First-principles data

Q: What does PBE give for orthorhombic ZnTiH6 (No. 74)?
A: The net magnetic moment is 0.1 μB per atom.

Task: estimate the LAK result for monoclinic Cr3Te4.
Answer: net magnetic moment 1.4 μB per atom
When Cr3Te4 (C2/m) is measured, the saturation moment per atom is 0.857 μB (approximate, printed per Cr atom).